At the DFT (r2SCAN) level, iron trialuminide (space group P42/mnm) shows a calculated E_g of 0.28 eV.